First-principles data

Compound & Symmetry & Theory & Remark & ΔH_mix from the P3121 end members Te and Se [meV atom⁻¹] \\
\hline
Te5Se & No. 5 & r²SCAN+D4 & doubtful: it includes the strain energy of another functional's geometry & -1.931 \\